{"formula": "Cs2Ag2Cd2Te3Se", "sg": "C2", "xc": "r2SCAN-L", "electron band mass [m_0]": 0.20}
{"formula": "rhombohedral SrSb2SnO6", "sg": "R3", "xc": "GGA-PBEsol", "electron band mass [m_0]": 0.90}
{"formula": "CsYCdCl6", "sg": "P312", "xc": "LDA", "electron band mass [m_0]": 0.65}
{"formula": "LaYO4", "sg": "P1", "xc": "GGA-PBEsol", "electron band mass [m_0]": 0.69}
{"formula": "rhombohedral NaScCuAgCl6", "sg": "R3", "xc": "r2SCAN+rVV10", "remark": "doubtful", "electron band mass [m_0]": 3.03}
{"formula": "triclinic TlIn3H4S4", "sg": "P1", "xc": "LDA", "electron band mass [m_0]": 0.28}
{"formula": "Lu2Ge2O7", "sg": "C2/m", "xc": "r²SCAN", "electron band mass [m_0]": 0.41}
{"formula": "orthorhombic ordered CsSnBrCl1.5I0.5", "sg": "Amm2", "xc": "GGA-PBEsol", "electron band mass [m_0]": 0.14}
{"formula": "monoclinic ordered ScOI0.25Br0.75", "sg": "Cm", "xc": "HSE06+D3(BJ)", "electron band mass [m_0]": 1.88}
{"formula": "cubic PtPN", "sg": "P213", "xc": "HSE", "electron band mass [m_0]": 0.56}
{"formula": "tetragonal GdSeF", "sg": "P4/nmm", "xc": "HSE", "electron band mass [m_0]": 0.36}
{"formula": "K2LiF3", "sg": "C2/c", "xc": "LDA", "electron band mass [m_0]": 0.59}
{"formula": "monoclinic ordered CdSiP1.5As0.5", "sg": "C2", "xc": "vdW-DF3-opt2", "electron band mass [m_0]": 0.33}
{"formula": "orthorhombic Pb2SrS3", "sg": "Immm", "xc": "GGA-PBEsol", "electron band mass [m_0]": 0.25}
{"formula": "rhombohedral SbInSe3", "sg": "R3c", "xc": "HSE", "electron band mass [m_0]": 6.38}
{"formula": "Hg3Zn4Te7", "sg": "I-4m2", "xc": "GGA-PBEsol", "remark": "doubtful: the gap is so narrow that the bands may be inverted", "electron band mass [m_0]": 0.02}
{"formula": "MgHg2ZnSeTe3", "sg": "Cm", "xc": "r²SCAN", "electron band mass [m_0]": 0.07}
{"formula": "cubic TiMnCoGe", "sg": "F-43m", "xc": "r²SCAN", "electron band mass [m_0]": 2.31}
{"formula": "NaPt2Se3", "sg": "R-3m", "xc": "GGA-PBEsol", "electron band mass [m_0]": 0.28}
{"formula": "tetragonal ZrPbO4", "sg": "I-4m2", "xc": "r²SCAN", "electron band mass [m_0]": 0.54}
{"formula": "tetragonal Cs2MnF2Cl4", "sg": "I4/mmm", "xc": "r²SCAN", "electron band mass [m_0]": 1.27}
{"formula": "monoclinic In2AlP2As", "sg": "Cm", "xc": "vdW-DF3-opt1", "electron band mass [m_0]": 0.06}
{"formula": "orthorhombic SrSn4Se2S3", "sg": "Imm2", "xc": "vdW-DF2", "electron band mass [m_0]": 0.24}
{"formula": "CsN3", "sg": "R-3m", "xc": "mBEEF", "electron band mass [m_0]": 0.81}